Ca2Nb2O7 in C2/m by SCAN+rVV10 → electron band mass 2.59 mₑ
VFe2Rh in I4/mmm by DFT-r2SCAN (remark: doubtful) → electronic DOS in a window of about ±0.2 eV centered on the Fermi energy 0.869 states/eV per atom, Fermi velocity averaged over the Fermi surface 2.966 10⁵ m/s, spin polarization around the Fermi energy -70.52 %, elastic constant C11 175.7 GPa, elastic constant C12 205.1 GPa, elastic constant C13 165.2 GPa